Computed values

Calculations on HfMnSe4 in P2/m, No. 10 with r2SCAN+rVV10 yield a plasma frequency of 0.29 eV, a root-mean-square Fermi velocity of 1.78 ×10⁵ m/s, a minimum unscreened plasma frequency of 0.12 eV, a highest plasma frequency ωp in any direction of 0.38 eV and a best-axis ρλ of 746 ×10⁻¹⁶ Ω m².
Calculations on Y4In5Ga2 in P2/m with r2SCAN yield a Ga–Ga nearest-neighbor distance of 2.56 Å, a dNN(In–Ga) of 2.88 Å, a dNN(Y–Ga) of 3.00 Å and an In–In nearest-neighbor distance of 3.10 Å.
Calculations on CuF8NaPd2 in P-1, No. 2 with r2SCAN shifted to the HSE06 gap yield a long-wavelength refractive index of 2.50, an electronic part of the relative permittivity (εel) of 6.24, a refractive index n (λ = 589 nm) of 1.73, a Δn (long-wavelength limit) of 1.147, an optical birefringence at 589 nm of 0.888 and an E_onset (direct absorption, α = 1/μm) of 1.02 eV.
Calculations on AgO8RbSe2 in C2/m, No. 12 with r2SCAN yield an electron effective mass along b of 0.89 mₑ.
With r2SCAN+U, we obtain for CoHfO6Sr2 in P4/mmm, No. 123 a g(EF) of 0.075 per eV per atom.
With r2SCAN+rVV10, we obtain for Cl9Cs2RbSb2 in P-3m1, No. 164 an energy spacing of the two uppermost valence bands of 1.92 eV.
With r2SCAN, we obtain for LaNbRu in P4/nmm, No. 129 (remark: metallic, and in good metals electrons carry most of the heat) a ratio of bulk modulus to shear modulus of 4.26, a vl of 3.93 km/s, a shear sound velocity of 1.66 km/s, a vm of 1.88 km/s, a Debye temperature TD of 196 K and a κL,min of 0.50 W/(m·K).
With r2SCAN, we obtain for FeRh2Ti in P4/mmm, No. 123 an optical dielectric constant (real part, 633 nm) of 9.9 and a dielectric loss factor ε″ at 633 nm wavelength of 34.
With r2SCAN+rVV10 shifted to the HSE06 gap, we obtain for SeF4 in P212121 a long-wavelength refractive index of 1.58, an electronic part of the relative permittivity (εel) of 2.51, a refractive index n (λ = 589 nm) of 1.60, a Δn (long-wavelength limit) of 0.090, an optical birefringence at 589 nm of 0.098 and an Abbe number of 44.
With r2SCAN, we obtain for Gd6Mg23C in Fm-3m a Gd 5d PDOS per atom integrated over occupied states of 2.6, an occupied Gd 5d band centre relative to EF of -1.42 eV, a Gd 4f PDOS per atom integrated over occupied states of 7.0, an occupied Gd 4f band centre relative to EF of -5.62 eV, a C 2p PDOS per atom integrated over occupied states of 3.3 and an occupied C 2p band centre relative to EF of -2.18 eV.
With r2SCAN, we obtain for BaPtCuSb2 in P4/nmm a Fermi-level DOS including spin-orbit effects of 0.30 per eV per atom.
With r2SCAN, we obtain for Au4Ba3In2Mg2 in P-3m1, No. 164 a dNN(Mg–Au) of 2.66 Å, a dNN(Au–In) of 2.76 Å and a dNN(Ba–Au) of 3.38 Å.
With r2SCAN, we obtain for Ir2PtZn4 in Cmmm an imaginary dielectric function ε2 (interband only) at 3 eV of 12 and an imaginary dielectric function ε2 (interband only) at 5 eV of 5.8.
With r2SCAN+rVV10, we obtain for Rb3Np2ZrSe6 in C2/m a plasma frequency of 0.94 eV, a root-mean-square Fermi velocity of 1.93 ×10⁵ m/s, a ρλ of 135 ×10⁻¹⁶ Ω m², a minimum unscreened plasma frequency of 0.62 eV, a highest plasma frequency ωp in any direction of 1.31 eV and a best-axis ρλ of 84.7 ×10⁻¹⁶ Ω m².
Calculations on Cs6PbF8 in R-3 with r2SCAN yield a cesium electric field gradient (Vzz) of 3.94 ×10²¹ V/m², a (Vxx − Vyy)/Vzz at the Cs site of 0.86, an abs(CQ) for Cs of 0.327 MHz, a highest Cs NQR frequency of 0.064 MHz, a lead electric field gradient (Vzz) of 0.24 ×10²¹ V/m² and a (Vxx − Vyy)/Vzz at the Pb site of 0.00.
With r2SCAN, we obtain for Hf5NbZn4 in P4/mmm, No. 123 a calculated SOC-corrected band gap of 0.00 eV.
Calculations on LaRh6GeSb3 in P-6m2 with r2SCAN yield a mean La Bader volume of 20.7 Å^3, a mean Rh Bader volume of 17.5 Å^3, a mean Ge Bader volume of 12.6 Å^3 and a mean Sb Bader volume of 18.9 Å^3.
With r2SCAN+U, we obtain for Tl2CuUBr8 in P2/m an electron effective mass along b of 0.79 mₑ and a conduction-band effective mass along a of 14 mₑ.
With r2SCAN, we obtain for BaGeB2S6 in P1 a S 3p PDOS per atom integrated over occupied states of 4.5 and a centre of gravity of the occupied S 3p states with respect to the top of the valence band of -2.51 eV.
Calculations on CsHg2I8Mn in P-1, No. 2 with r2SCAN+U+rVV10 yield a volume magnetization μ0M of 0.096 T and a spin polarization at the Fermi level of 82 %.
Calculations on GeLa2Pd6 in C2/m, No. 12 with r2SCAN yield a volume of 19 Å3/atom.
With r2SCAN+rVV10, we obtain for La4SnPSe2 in P2/m a bare Drude plasma energy of 3.06 eV, a first (lowest) plasmon energy of 11.92 eV, a solar absorptance of an opaque sample of 66 %, a T_vis of a 10 nm film of 51 %, a hyperbolic window width of 0.00 eV and a mean interband ε″ (800–2500 nm) of 6.1.
Calculations on Cs2Yb2AsP in P4mm with r2SCAN+rVV10 yield an absorption cross section per unit volume of a small sphere in water from 400 to 700 nm of 4.6 μm²/μm³ and an absorption cross section per unit volume of a small sphere in water from 700 to 1350 nm of 6.2 μm²/μm³.
Calculations on InS3Sn in P-31m, No. 162 with r2SCAN+rVV10 yield a m*_DOS (electrons) of 0.19 mₑ, a 300 K effective density of conduction-band states NC of 2.1e+18 per cm³, an energy separation to the next conduction band of 1.20 eV, an effective mass of holes of 1.5 mₑ, a density of states effective mass of holes of 6.6 mₑ and an effective density of states for holes at room temperature of 4.3e+20 per cm³.